{"compound": "4H-silicon carbide", "system": "B_C–H_i pair, lowest-energy configuration for each charge state", "method": "DFT-HSE06", "remark": "the pair may not be bound; its two charges lie on unlike sites or axes; not checked against measurements", "transition level above valence band (0/-2) [eV]": 2.86, "pressure coefficient of the transition level's height above the valence band (0/-2) [meV/GPa]": 6, "pressure coefficient of the transition level's depth below the conduction band (0/-2) [meV/GPa]": -4}
{"compound": "baddeleyite-type hafnium oxide", "system": "Lu_Hf defect, net magnetization 1 μB (q = 0), 0 μB (q = -1)", "method": "DFT-HSE06", "remark": "the same atoms are lower as another defect; the host itself traps this carrier about as well", "transition level above valence band (0/-1) [eV]": 0.51, "transition level below conduction band (0/-1) [eV]": 5.21}
{"compound": "rutile SnO2", "space_group": "P42/mnm", "system": "interstitial Au", "method": "HSE06 + a hydrogenic model with r2SCAN's band mass", "remark": "a lower state may be missing; spin-orbit coupling matters here, and is left out; less sure for a partly filled d or f shell; the host's gap may be too narrow; this method missed its lab check", "transition level above valence band (+1/0) [eV]": 2.84, "transition level below conduction band (+1/0) [eV]": 0.03}
{"compound": "ferroelectric LiNbO3", "space_group": "R3c", "system": "Mg on Nb's site", "method": "r2SCAN with HSE06 band edges", "remark": "the host's gap is unsure; the carriers probably lie mostly on the host's atoms", "transition level above valence band (+2/+1) [eV]": 1.04, "transition level below conduction band (+2/+1) [eV]": 3.99, "transition level above valence band (+1/-3) [eV]": 1.73, "transition level below conduction band (+1/-3) [eV]": 3.30}
{"compound": "zincblende cadmium sulfide", "space_group": "#216", "system": "Co_i defect", "method": "DFT-HSE06", "remark": "a lower state may be missing; less sure for a partly filled d or f shell; this method missed its lab check", "transition level above valence band (+2/+1) [eV]": 1.45, "transition level below conduction band (+2/+1) [eV]": 0.65}
{"compound": "interstitial Co in p-OSG (SiCOH), CH3/Si = 2/3", "system": "averaged over the lowest-energy site in each cell", "method": "HSE06 on r2SCAN geometries", "remark": "not checked against measurements; the glass is a bond-switching model", "transition level above valence band (+2/+1) [eV]": 2.25}
{"compound": "diamond cubic silicon", "system": "As_i defect", "method": "r2SCAN with HSE06 band edges", "remark": "a lower state may be missing", "transition level above valence band (+1/0) [eV]": 0.54, "transition level below conduction band (+1/0) [eV]": 0.61, "transition level above valence band (0/-1) [eV]": 0.93, "transition level below conduction band (0/-1) [eV]": 0.21}
{"compound": "ferroelectric LiTaO3", "space_group": "R3c", "system": "Ga on Ta's site", "method": "DD-RSH-CAM", "transition level above valence band (+3/+1) [eV]": 2.32, "transition level below conduction band (+3/+1) [eV]": 4.30, "transition level above valence band (+1/-2) [eV]": 2.34, "transition level below conduction band (+1/-2) [eV]": 4.28}